Calculated properties

Q: What does GGA-PBEsol give for monoclinic Ag$_5$Cu (Cm)?
A: The elastic-constant Debye temperature T$_D$ is 231.6 K.

Task: estimate the r2SCAN-L result for a neutral In vacancy (site 1 of 2) in Rh4NiZnIn2 (P4/mmm) (32-atom cell).
Answer: average DOS within approximately ±0.4 eV of the Fermi level 0.718 states/eV per atom, spin polarization near the Fermi level -27.55 %, total magnetic moment per cell 8.619 Bohr magnetons and maximum atom-resolved spin moment 1.015 Bohr magnetons

Task: estimate the r²SCAN result for the (010) surface of TaCo2B4 (Immm) (7.8 Å film).
Answer: specific surface energy 3.7 J m⁻²

Task: estimate the GGA-PBEsol result for a (110)-oriented surface of cubic CaLaPdAu (F$\bar{4}$3m) (5.1 Å thick film).
Answer: specific surface energy 0.8 J m⁻²

Task: estimate the GGA-PBEsol result for a neutral Se vacancy (site 3 of 5) in Cd3Zn3SSe5 (P3m1) (36-atom cell, from the pure elements).
Answer: ΔE$_f$ 2.2 eV

Task: estimate the SCAN+rVV10 result for a neutral sulfur antisite on the tin site (next to 3 S) in rhombohedral Sn$_2$SSe (R3m) (relative to the pure elements, supercell of 28 atoms) (remark: doubtful: it includes the strain energy of another functional's geometry).
Answer: ΔE$_f$ 1.0 eV

Task: estimate the PET-MAD-S 1.6+D3(BJ) (machine-learned potential) result for phosphorus replacing sulfur (site 2 of 2) in trigonal TiSn$_4$S$_2$Se$_8$ (P3m1) (1/6 substitution).
Answer: energy of substitution 2.2 eV

Q: What does DFT-LDA give for Lu$_2$Ir$_2$O$_7$ pyrochlore?
A: The average DOS within approximately ±0.4 eV of the Fermi level is 0.459 states/eV per atom.

Q: What does HSE give for a (100)-oriented surface of tetragonal LiCl (P4$_2$/mnm) (13.1 Å thick film)?
A: The computed band gap is 7.1 eV.
Experimentally, bulk LiCl (NaCl structure, Fm-3m) has a band gap of 9.4 eV.

Task: estimate the r²SCAN result for hexagonal Zr$_3$InN$_2$ (P6$_3$/mmc).
Answer: average DOS within approximately ±0.4 eV of the Fermi level 0.470 states/eV per atom

Q: What does r²SCAN give for a (001)-oriented surface of orthorhombic Bi$_2$SSe$_2$ (Pnma) (11.2 Å thick film)?
A: The valence band maximum below the vacuum level is 5.7 eV.

Task: estimate the HSE result for a (11$\bar{2}$0)-oriented surface of rhombohedral La$_2$SbSe (R$\bar{3}$m) (6.6 Å thick film).
Answer: computed band gap 0.0 eV

Task: estimate the GGA-PBEsol result for the (100) surface of Cd3Hg2S3Se2 (C2) (18.8 Å film).
Answer: valence band maximum below the vacuum level 5.9 eV

Q: What does r²SCAN give for zinc replacing gold in tetragonal BaMg$_2$AuSi (I4mm) (1/5 substitution)?
A: The average DOS within approximately ±0.4 eV of the Fermi level is 0.391 states/eV per atom.

Task: estimate the r2SCAN+SOC result for a (11$\bar{2}$0)-oriented surface of trigonal Nb$_2$CN (P3m1) (7.7 Å thick film).
Answer: electron work function 3.6 eV

Q: What does r²SCAN give for triclinic In$_2$GaBNP$_3$ (P1)?
A: The polycrystalline transverse sound velocity is 3.473 km s⁻¹ and the elastic-constant Debye temperature T$_D$ is 442.3 K.

Task: estimate the r²SCAN result for neutral hydrogen in an interstitial position in tetragonal MgMnAu$_{14}$ (P4/mmm) (32-atom supercell).
Answer: maximum change in position of a host atom 0.076 Å

Task: estimate the GGA-PBEsol result for tungsten replacing titanium in tetragonal TiAu$_2$ (I4/mmm) (1/9 substitution).
Answer: energy of substitution 3.0 eV

Task: estimate the TPSS result for tetragonal Ba$_8$Mg (I4/mmm) (remark: doubtful: it includes the strain energy of another functional's geometry).
Answer: enthalpy of formation 0.0 eV per atom

Q: What does r²SCAN give for a (11$\bar{2}$0)-oriented surface of hexagonal Na$_2$AgAuTe$_2$ (P$\bar{6}$m2) (4.7 Å thick film)?
A: The average nearest-neighbor distance ⟨d$_{NN}$⟩ is 2.715 Å, the film thickness measured between the outermost atomic centers is 3.220 Å and the minimum interatomic distance is 2.593 Å.

Task: estimate the rev-vdW-DF2 result for NbBSe (R-3m) (remark: doubtful).
Answer: average DOS within approximately ±0.4 eV of the Fermi level 0.206 states/eV per atom

Q: What does HSE give for triclinic Ti$_4$FeCoIn$_2$ (P$\bar{1}$)?
A: The computed band gap is 0.0 eV.

Q: What does SG4 give for orthorhombic Mo$_5$B$_3$ (Fmmm)?
A: The average DOS within approximately ±0.4 eV of the Fermi level is 0.511 states/eV per atom.

Q: What does BEEF-vdW give for a neutral missing germanium atom (site 1 of 6) in triclinic Ge$_6$SiC (P1) (32-atom supercell)?
A: The average DOS within approximately ±0.4 eV of the Fermi level is 0.211 states/eV per atom.

Q: What does HSE give for monoclinic Ba$_5$SeS$_3$Te (Cm)?
A: The cell volume per atom is 36 Å³ per atom.

Task: estimate the HSE result for a neutral O interstitial in ScPt7 (Fm-3m) (32-atom cell).
Answer: average DOS within approximately ±0.4 eV of the Fermi level 0.671 states/eV per atom

Task: estimate the rVV10 result for a 2D form of orthorhombic InGaSe$_2$ (Pmm2) (2 layers thick).
Answer: computed direct gap E$_g$,dir 0.894 eV

Q: What does vdW-DF2 give for a (001)-oriented surface of tetragonal ScMnGe (P4/nmm) (13.4 Å thick film) (remark: doubtful: it includes the strain energy of another functional's geometry)?
A: The specific surface energy is 1.0 J m⁻².

Task: estimate the r²SCAN result for a neutral Sb vacancy (8-fold site) in KMg4Sb3 (P4/mmm) (32-atom cell, from the pure elements) (remark: doubtful).
Answer: ΔE$_f$ 3.4 eV

Q: What does r2SCAN+rVV10 give for a 2D form of monoclinic RhTeCl (C2/m) (2 layers thick)?
A: The valence band maximum below the vacuum level is 5.6 eV.

Q: What does GGA-PBEsol give for the (100) surface of YPd5Al2 (I4/mmm) (4.1 Å film) (remark: doubtful)?
A: The average DOS within approximately ±0.2 eV of the Fermi level is 0.578 states/eV per atom.

Task: estimate the DD-RSH-CAM result for a neutral missing magnesium atom (3-fold site) in monoclinic CaMg$_2$Al$_2$N$_4$ (Cm) (27-atom supercell) (remark: doubtful).
Answer: computed maximum gap around the Fermi energy 1.178 eV